DFT results

Formula	Symmetry	Case	Theory	e²qQ/h for ¹¹B [MHz]	net spin within the atom's Voronoi cell [electrons]
BN	F-43m	point defect Mn_{B}, charge +1, spin 1/2, about D2d symmetry, nucleus: B with 4 N at 1.54 to 1.57 Å, 2.62 Å from the atom with the most spin, mean of 8 alike	r²SCAN on HSE06 geometries	-0.38	0.003